First-principles data

GaSiPN4(10-11) surface in R-3 by r²SCAN => surface energy 2.38 J/m2
LiGaNbN3 in P2_1 by r²SCAN => calculated band gap 3.00 eV
CF4 in I-43m by the Bethe-Salpeter equation for an X-ray absorption spectrum (on r2SCAN's bands) => cross-section at the first peak of the F K edge by the Bethe-Salpeter equation 3.68 Mb
η-AuSn4 in Ccce, (010) surface by r²SCAN => surface energy 0.42 J/m2